Computed values

derived from our DFT code (r²SCAN) and from the RPA on formation and cohesion (on r²SCAN's orbitals) gives Na2Pb2Ge2O7 (space group P-3, #147) a RPA correction to the DFT formation energy of -0.041 eV per atom.

derived from our DFT code (r²SCAN) and from the RPA on formation and cohesion (on r²SCAN's orbitals) gives PdTe5 (space group P2/m) a RPA correction to the DFT formation energy of 0.013 eV per atom.

derived from VASP (r²SCAN) and from the RPA on formation and cohesion (on r²SCAN's orbitals) gives Al4GeO8 (space group C2/m) a RPA correction to the DFT formation energy of -0.073 eV per atom.

derived from our DFT code (r²SCAN) and from the RPA on formation and cohesion (on r²SCAN's orbitals) gives GaAsO4 (space group C222_1, #20) a RPA correction to the DFT formation energy of -0.09 eV per atom.

derived from VASP (r²SCAN) and from the RPA on formation and cohesion (on r²SCAN's orbitals) predicts that Li2HgSiO4 (space group I-42m) has a RPA correction to the DFT formation energy of -0.039 eV per atom.

derived from our DFT code (r²SCAN) and from the RPA on formation and cohesion (on r²SCAN's orbitals) predicts that rock-salt TiC (space group Fm-3m, #225) has a RPA correction to the DFT formation energy of 0.07 eV per atom.

derived from our DFT code (r²SCAN) and from the RPA on formation and cohesion (on r²SCAN's orbitals) gives Ga3AlN4 (space group Pm) a RPA correction to the DFT formation energy of 0.01 eV per atom.

derived from VASP (r²SCAN) and from the RPA on formation and cohesion (on r²SCAN's orbitals) gives perovskite CaRuO3 a RPA correction to the DFT formation energy of 0.13 eV per atom.